Calculated properties

RuIrO₄ (I4₁md)
functional: r2SCAN
unsigned on-site spin magnetic moment (Ru, w/ SOC): 0.65 μB